melilite-type Ca₂CoO₇Si₂ was studied in r²SCAN+U, where its density equals 3.33 g/cm³ and its energy above competing phases equals 15 meV/atom.

Cr-jarosite Cr₃H₆KO₁₄S₂ was studied in derived from the RPA on the spins' coupling (on r²SCAN+U's orbitals) (remark: too small to rank the orders), where its lead of the best antiparallel order over parallel spins by the RPA equals 5 meV per magnetic atom.